Simulation summary

Compound	Space group	Case	Method	Remark	Result	measured
InRuAs	P-62m, #189	in the MgRuAs lattice	PBEsol	-	density of states within about 0.2 eV of the Fermi energy 0.605 states/eV per atom	-
hexagonal La2O3	P-3m1	+2.4% biaxial strain in the (10-10) plane, other dimensions held	HSE06+BSE	doubtful	ground-state direct-exciton binding energy 0.522 eV; index of refraction at 589 nm (excitons included) 2.201	unstrained La2O3 (P-3m1): refractive index 2.03 (at 589 nm, only one index listed)
MgLa2SiO6	R-3	-	LDA+U	-	volume 10.6 Å³/atom	-
Na₂YAgI₂Br₄	P1, #1	-	HSE06	-	volume 34.4 Å³/atom	-
Ga2CS	I-42d	-1.2% biaxial strain in the (100) plane	PET-OMAD-S (machine-learned potential)	-	ΔE vs. the undeformed cell 2.696 meV atom⁻¹; ⟨σ∥⟩ (tension positive) -2.307 GPa	-
CuHg2InTeS3	P1	-	HISS+SOC	-	electron band mass 0.11 mₑ	-
Y2ZrP3	I4/mmm	+0.5% biaxial strain in the (001) plane	PET-OMat-S (machine-learned potential)	-	frequency of the lowest Γ-point optical mode (negative values denote imaginary frequencies) 101.2 cm⁻¹	-
Hf₂S	P6₃/mmc, #194	uniaxial strain ∥ [11-20]: +1.2%	r²SCAN	-	c-axis length 11.71 Å; calculated density 11.05 g/cm³; mean nearest-neighbour (NN) spacing 2.624 Å; shortest bond length from Hf to its first coordination sphere 2.624 Å; maximum first-shell Hf–neighbour separation r_max 2.632 Å; average lateral strain -0.328 %	unstrained Hf2S (P63/mmc): density 11 g/cm³ (x-ray); unstrained Hf2S (anti-2Ha-NbS2 type, P63/mmc): a = 3.37, c = 11.79 Å
W8NbMo	P-1	-4.5% biaxial strain in the (001) plane	PET-OMAD-S (machine-learned potential)	without LO-TO splitting	highest Γ-point phonon frequency 279 cm⁻¹	-
Zr₂MoPd	P4/mmm, #123	-	MS-PBEl	-	enthalpy of formation -0.43 eV atom⁻¹	-
Ba₃SrTa₂O₉	P-3m1, #164	-	MACE-MPA-0 (machine-learned potential)	without LO-TO splitting	highest Γ-point phonon frequency 801 cm⁻¹	-
KIrSe₂	R-3m, #166	-	GAM	-	electron band mass 0.33 mₑ	-
1T-VS₂	-	[11-20]–[0001] shear strain: +3.38%	r2SCAN+D3(BJ)	-	mean nearest-neighbour (NN) spacing 2.349 Å; shortest bond length from S to its first coordination sphere 2.349 Å; maximum first-shell S–neighbour separation r_max 2.354 Å	-
La₂SeSHF	P-6m2, #187	superlattice with a 2 + 2 repeat	HSE06	-	theoretical band gap 2.77 eV	-
Al2In2N2PAs	Pmm2	+1% biaxial strain in the (100) plane	r²SCAN	-	maximum first-shell Al–neighbour separation r_max 1.998 Å; out-of-plane strain ε⊥ for the (100) orientation -0.798 %	-
AgCuGa2S2Te2	C2	-	PBEsol	-	harmonic mean of the directional hole effective masses 0.130 mₑ; isotropic shear modulus μ (Hill approximation) 23.09 GPa; E_VRH 61.67 GPa; Poisson's ratio (Voigt–Reuss–Hill average) 0.335; isotropic aggregate VP 4.100 km/s	-